DFT results

monoclinic SnGe5Te6 [Pm, no. 6] / SOGGA11 / computed largest energy gap near the Fermi level 0.258 eV / computed electronic gap between occupied and empty levels 0.258 eV
Sc2Au4ZnGa [R-3m], (10-10) surface, 6.6 Å film / DFT-HSE06 / work function φ 3.95 eV